First-principles data

## 3C-silicon carbide, Be_Si center, 3C polytype, charge -1, spin 1/2, about C3v symmetry, nucleus: C with 1 Be at 1.82 Å and 3 Si at 1.85 to 1.86 Å, 3.22 Å from the atom with the most spin, mean of 3 alike
DD-PBE0 on HSE06 geometries results
isotropic ¹³C hyperfine coupling a: 8.54 MHz
axial ¹³C hyperfine coupling b (A∥ = a + 2b): 4.24 MHz
net spin on the atom (in its Voronoi cell): 0.038 electrons